Computed values

DFT (PBEsol) gives Ti₄Co₂Al₅Ga [No. 139] a formation enthalpy of -0.5 eV atom⁻¹. HSE06+D3(BJ) gives Te4SbAs3I4 [Cm] a formation enthalpy of -0.3 eV atom⁻¹. optB86b-vdW predicts that ScSeF [No. 63] (remark: doubtful: it includes the strain energy of another functional's geometry) has a formation enthalpy of -2.7 eV atom⁻¹. DFT (PBEsol) gives Ba₂GeTe₂F₂ [No. 115] a formation enthalpy of -2.1 eV atom⁻¹.